DFT results

PtS2 on HfNCl
functional: r2SCAN+rVV10 with HSE06 band edges
remark: this method failed a lab check: barrier for holes
hole barrier from the lower sheet into the upper: -0.575 eV

film of Xe(100) on CuGaO2(01-12)
functional: r2SCAN+rVV10 with HSE06 band edges
valence offset (film less substrate): -2.36 eV
conduction offset (film less substrate): 2.17 eV

I4/mmm TiAl3(101) on P63mc CdS(10-10), fit 2
functional: r2SCAN+rVV10
shortest distance across: 2.26 Å
interface dipole: -0.120 eV

film of CdZnTe2(100) [zincblende (110)] on CaCN2(01-12)
functional: r2SCAN+rVV10 with HSE06 band edges
valence offset (film less substrate): 0.893 eV
conduction offset (film less substrate): -2.43 eV

film of BiCuS2(100) on Tb2O2Te(102)
functional: r2SCAN+rVV10 with HSE06 band edges
remark: 4f levels left out
valence offset (film less substrate): -0.569 eV
conduction offset (film less substrate): -1.13 eV

film of SrO(100) on ScNiBi(110)
functional: r2SCAN+rVV10 with HSE06 band edges
valence offset (film less substrate): -3.58 eV
conduction offset (film less substrate): 0.993 eV

film of Ca3AsN(100) on Ge(110)
functional: r2SCAN+rVV10 with HSE06 band edges
valence offset (film less substrate): -0.507 eV
conduction offset (film less substrate): 0.452 eV

monolayer WSi2N4 on AuAl2(111)
functional: r2SCAN+rVV10 with HSE06 band edges
remark: this method failed a lab check: a barrier's change between two contacts, against spectra
electron barrier: 0.988 eV
hole barrier: 1.71 eV

film of In2Se3(10-10) on KErS2(0001)
functional: r2SCAN+rVV10
work of separation: 0.692 J/m²
shortest distance across: 2.50 Å
interface dipole: 3.88 eV

P63/mmc Co(10-10) on Fm-3m CaS(100)
functional: r2SCAN+rVV10 with HSE06 band edges
remark: this method failed a lab check: a barrier's change between two metals on one substrate
electron barrier: 0.853 eV
hole barrier: 2.54 eV

film of Sn(110) on β-W(110)
functional: r2SCAN+rVV10
work of separation: 3.42 J/m²
shortest distance across: 2.71 Å
contact potential: 0.422 eV

film of Hf2N2S(01-11) on tetragonal GeO2(100)
functional: r2SCAN+rVV10
work of separation: 0.742 J/m²
shortest distance across: 1.84 Å
interface dipole: -0.264 eV

I213 Hg3S2Cl2(100) on I4/mmm Ca4P2O(001)
functional: r2SCAN+rVV10
work of separation: 1.48 J/m²
shortest distance across: 2.43 Å
interface dipole: 2.20 eV

film of WSi2(001) on NbAs2(20-1)
functional: r2SCAN+rVV10
work of separation: 2.34 J/m²
shortest distance across: 2.36 Å
contact potential: -0.440 eV

film of AgAlS2(101) on MgF2(110)
functional: r2SCAN+rVV10
work of separation: 0.451 J/m²
shortest distance across: 1.79 Å
interface dipole: 0.791 eV

Fd-3m ZnAl2O4(100) on Fm-3m SrO(100)
functional: r2SCAN+rVV10 with HSE06 band edges
valence offset (film less substrate): -1.65 eV
conduction offset (film less substrate): -0.386 eV